Simulation summary

Calculations on ScGe₂SbSe₅ (space group P3m1) with PBE (remark: doubtful) yield an average electron effective mass of 0.58 m0.
With PBE, we obtain for Li₄Cl₃Br (space group C2/m) (biaxial ε∥ = -1.2%, (010) plane) an E(ε) − E(0) of 1.139 meV per atom and a mean in-plane stress (negative in compression) of -0.877 GPa.
With MACE-MPA-0 (machine-learned potential), we obtain for ZrGe₃Si₂N₈ (space group Pm) a bulk modulus B of 163 GPa.
With r²SCAN+D3(BJ), we obtain for diaspore (HAlO2) (space group Pnma) a calculated minimum direct band gap of 6.678 eV.
Calculations on Al₂NP (space group R3̄m) (+1.5% strain along the [11̄00] axis, no transverse cell relaxation) with AM05 yield a near-Fermi-level density of states (DOS, window half-width ≈ 0.2 eV) of 0.202 states/eV per atom and a Fermi velocity averaged over the Fermi surface of 8.084 10⁵ m/s.
With rVV10, we obtain for NbWS₄ (space group P6̄m2) a near-Fermi-level density of states (DOS, window half-width ≈ 0.2 eV) of 0.459 states/eV per atom.
With rev-vdW-DF2, we obtain for Ge₄S₂SeTe (space group Pm) (under uniaxial strain of +1% in the [100] direction) a longest Se bond length in the first coordination shell of 2.616 Å and a ⟨ε⊥⟩ of -0.295 %.
With PET-OMat-S (machine-learned potential), we obtain for V₂FeSi (space group Fm3̄m) (remark: not the ground state) a frequency of the lowest Γ-point optical mode (negative values denote imaginary frequencies) of 136.1 1/cm.
Calculations on GeSnS₂ (space group P4mm) with rev-vdW-DF2 yield a theoretical density of 4.570 g cm⁻³, a mean NN distance of 2.615 Å, a lattice constant a of 4.750 Å and a mean bond length between the S site and its 4 nearest neighbours of 2.653 Å.
Calculations on V₂FeAu (space group P4/mmm) with PBEsol yield a magnetic moment per atom of 0.17 Bohr magnetons per atom.
Calculations on magnesium tin nitride (space group R3m) with r2SCAN (remark: without LO-TO splitting) yield a highest Γ-point phonon frequency of 679 1/cm.
With PBEsol, we obtain for MnCo (space group Pm3̄m) a volume of 11.1 Å3/atom.
With PET-OMat-S (machine-learned potential), we obtain for PtPdNi₂Si₄ (space group Pm) a volume of 13.7 Å3/atom.
Calculations on Li₃Cl₂F (space group I4/mmm) with PBEsol yield a theoretical density of 2.161 g cm⁻³, a mean NN distance of 2.110 Å, a lattice constant a of 3.425 Å, a c-axis lattice parameter of 14.51 Å and a Li-site bond distance averaged over the first neighbor shell of 2.266 Å.
With PBE, we obtain for a sheet of WMoS4 an ionization potential (IP) of 5.81 eV.
With Tersoff (force field), we obtain for 4H-Ge (space group P63/mmc) (-1.5% biaxial strain in the (0001) plane) (remark: without LO-TO splitting) a highest Γ-point phonon frequency of 343 1/cm. Experimentally, unstrained Ge (diamond, Fd-3m) has a highest zone-centre phonon of 300.7 cm⁻¹ (single crystal, 298 K, Raman scattering).